Simulation summary

PBEsol run on N (interstitial) at the CoSi2/3C-SiC coincidence interface ((111)∥(111), both Si-terminated), Γ = 1/1.10 atoms/nm², 9:13 interface supercell, twisted by 13.9°, SiC lattice strained 1.5% and 1.5% (remark: not checked against measurements; an idealized interface, with no sites tried inside the SiC) finished: most negative segregation energy from an interstitial site in bulk CoSi2 (negative if segregation is favoured) = -2.13 eV
r2SCAN run on interstitial B at the Si-terminated CoSi2(111)–N-terminated WC-type TaN(0001) coincidence boundary, lowest-energy interstitial position, area per solute 0.86 nm², commensurate at 7:12 surface cells, twist angle of 10.9°, in-plane strains of -2.2% and -2.2% in TaN (remark: not checked against measurements; an idealized interface, with no sites tried inside the TaN; a lower structure may exist; the clean interface may be only metastable) finished: ΔE for moving the solute from an interstitial site in bulk CoSi2 to the segregation site (negative = downhill) = -3.01 eV
r2SCAN run on interstitial B at the Σ3 (112)[1-10] symmetric tilt grain boundary in fluorite CoSi2, areal solute density 1/1.04 nm⁻² (remark: not checked against measurements) finished: most negative segregation energy from an interstitial site in bulk CoSi2 (negative if segregation is favoured) = -1.50 eV
PBEsol run on interstitial H at the coincidence interface of Si-terminated CoSi2(111) with bcc Ta(110), Γ = 1/1.22 atoms/nm², 5:8 interface supercell, twisted by 24.7°, Ta lattice strained 0.5% and -1.5% (remark: not checked against measurements; an idealized interface, with no sites tried inside the Ta) finished: most negative segregation energy from an interstitial site in bulk CoSi2 (negative if segregation is favoured) = -1.14 eV